Simulation summary

Calculations on SnRhNb half-Heusler with r2SCAN yield a magnetic moment per atom of 0.00 μ_B/atom. With r2SCAN, we obtain for ZrTa2Si6 (C222) a magnetic moment per atom of 0.00 μ_B/atom. With r2SCAN+U, we obtain for manganese orthoborate (R32) a magnetic moment per atom of 0.00 μ_B/atom. Calculations on RhPt2NaO6 (R3) with r2SCAN yield a magnetic moment per atom of 0.00 μ_B/atom. Calculations on TiCu3LiS4 (P-43m) with r2SCAN+rVV10 yield a magnetic moment per atom of 0.00 μ_B/atom. With PBE, we obtain for CsFe2O3(OH) (P21) a magnetic moment per atom of 0.00 μ_B/atom. Calculations on NiFe15 (R-3m) with r2SCAN yield a magnetic moment per atom of 2.53 μ_B/atom. With r2SCAN, we obtain for In3La2 (P4/mbm) a magnetic moment per atom of 0.00 μ_B/atom. With r2SCAN, we obtain for aluminum oxyfluoride (Pmmn) a magnetic moment per atom of 0.00 μ_B/atom. Calculations on CoZnGeS4 (I-42m) with r2SCAN yield a magnetic moment per atom of 0.00 μ_B/atom. Calculations on Bi2MnFeO6 (Pc) with r2SCAN+U+rVV10 yield a magnetic moment per atom of 0.00 μ_B/atom. Calculations on Lu2Cs3I9 (P-3m1) with PBE yield a magnetic moment per atom of 0.00 μ_B/atom. Calculations on sodium bismuth titanate (R3) with r2SCAN+rVV10 yield a magnetic moment per atom of 0.00 μ_B/atom. With r2SCAN+rVV10, we obtain for lutetium(III) selenide (C2/m) a magnetic moment per atom of 0.00 μ_B/atom. With r2SCAN, we obtain for Ni3MgLi2O6 (C2/m) a magnetic moment per atom of 0.00 μ_B/atom. With PBE, we obtain for GdCs5S4 (P-4m2) a magnetic moment per atom of 0.70 μ_B/atom. Calculations on Na2FeRhO6 (R3) with PBEsol (remark: the magnetic order is undecided) yield a magnetic moment per atom of 0.10 μ_B/atom. Calculations on CrSc3N4 (Pm-3m) with PBE yield a magnetic moment per atom of 0.00 μ_B/atom. Calculations on wurtzite chromium nitride (P63mc) with r2SCAN yield a magnetic moment per atom of 0.00 μ_B/atom. Calculations on Li10Ag2O7 (I-4m2) with r2SCAN yield a magnetic moment per atom of 0.00 μ_B/atom. With HSEsol, we obtain for TaBaS3 (P63/mmc) a magnetic moment per atom of 0.00 μ_B/atom. With r2SCAN+U, we obtain for Li3FeF6 (C2/m) (remark: the magnetic order is undecided) a magnetic moment per atom of 0.50 μ_B/atom. Calculations on SnNi2Hf2 (P-3m1) with r2SCAN yield a magnetic moment per atom of 0.00 μ_B/atom. Calculations on RuFe2Ca2O8 (C2) with r2SCAN (remark: the magnetic order is undecided) yield a magnetic moment per atom of 0.00 μ_B/atom. With r2SCAN+rVV10, we obtain for Al2BaSiTe6 (P1) a magnetic moment per atom of 0.00 μ_B/atom. Calculations on Cd2Ba3Sb4 (C2/m) with r2SCAN+rVV10 yield a magnetic moment per atom of 0.00 μ_B/atom. With PBE+U, we obtain for nickel selenate (Cmcm) a magnetic moment per atom of 0.00 μ_B/atom. Calculations on NbLi4NaO5 (P-1) with r2SCAN yield a magnetic moment per atom of 0.00 μ_B/atom. With r2SCAN, we obtain for In3Rh4Dy (I4/mmm) (remark: 4f moments left out) a magnetic moment per atom of 0.00 μ_B/atom. With PBE, we obtain for AgLi2As (P63/mmc) a magnetic moment per atom of 0.00 μ_B/atom. With r2SCAN, we obtain for Mn3Ni2O8 (R3m) a magnetic moment per atom of 0.00 μ_B/atom. With r2SCAN+U, we obtain for copper(II) hexafluorotitanate (P4/mmm) a magnetic moment per atom of 0.00 μ_B/atom.